DFT results

| Formula | Space group | Case | Functional | Result |
|---|---|---|---|---|
| CoNi2Ge3 | P4/mmm | - | LDA | average DOS within approximately ±0.2 eV of the Fermi level 0.684 states/eV per atom; electron spin polarization in an energy window around E_F -18.90 %; maximum site-projected spin moment 0.300 μ_B |
| V2Fe | C2/c | on the lattice of Mn2Fe | HSE06 | average DOS within approximately ±0.2 eV of the Fermi level 0.505 states/eV per atom |
| HfCoAl5 | P4/mmm | - | HISS | average DOS within approximately ±0.2 eV of the Fermi level 0.240 states/eV per atom |
| Ba4CoCuAg2N2 | I4/mmm | - | vdW-DF-cx | average DOS within approximately ±0.2 eV of the Fermi level 0.481 states/eV per atom |
| B5N3As2 | Imm2 | - | PBEsol | average DOS within approximately ±0.2 eV of the Fermi level 0.043 states/eV per atom; Voigt–Reuss–Hill shear modulus 181.3 GPa; Young's modulus (Voigt–Reuss–Hill average) 425.5 GPa; Poisson's ratio (Voigt–Reuss–Hill average) 0.173; isotropic aggregate V_P 9.811 km s⁻¹; transverse wave speed c_T in a polycrystalline solid 6.168 km s⁻¹ |
| HfTa2NbC4 | P4/mmm | - | BLYP | average DOS within approximately ±0.2 eV of the Fermi level 0.316 states/eV per atom |
| Ta2Pd | I4/mcm | - | HSE12 | average DOS within approximately ±0.2 eV of the Fermi level 0.620 states/eV per atom |
| TaNi2 | Cmmm | on the lattice of TaRh2 | r2SCAN | average DOS within approximately ±0.2 eV of the Fermi level 1.304 states/eV per atom |
| cubic Laves phase ZrCr2 | - | - | r2SCAN | average DOS within approximately ±0.2 eV of the Fermi level 0.615 states/eV per atom; Voigt–Reuss–Hill shear modulus 51.33 GPa; Young's modulus (Voigt–Reuss–Hill average) 141.4 GPa; elastic stiffness c11 254.5 GPa; elastic stiffness c12 161.1 GPa; elastic stiffness c44 54.65 GPa |
| ScTiP2 | R-3m | - | r2SCAN+D3(BJ) | average DOS within approximately ±0.2 eV of the Fermi level 0.496 states/eV per atom; mean Fermi velocity ⟨v_F⟩ 4.531 10⁵ m/s |
| Ti4CN | I-4m2 | - | PBEsol | average DOS within approximately ±0.2 eV of the Fermi level 0.529 states/eV per atom; polarization-averaged intraband plasma energy 3.512 eV; ω_p (basal plane) 3.449 eV; free-carrier plasma energy in the c direction 3.635 eV; ρ_0λ averaged over transport directions 14.25 10⁻¹⁶ Ω m²; ρ_0λ within the basal plane 14.05 10⁻¹⁶ Ω m² |
| PdInO2 | R-3m | - | LDA | average DOS within approximately ±0.2 eV of the Fermi level 0.210 states/eV per atom; mean Fermi velocity ⟨v_F⟩ 4.800 10⁵ m/s |